DFT results

B3LYP-D4/C-PCM with 12 explicit outer waters gives [Ge(C₂O₄)₃]²⁻(aq) (octahedral, singlet, ligand bound by 6 carboxyl O; ligand, in any protonation state: oxalate) a mean length of the Ge–O bonds to the ligand's carboxyl donors of 1.903 Å, a nHB donated to outer-shell waters of 0.00 and a count of accepted hydrogen bonds from outer-sphere water of 7.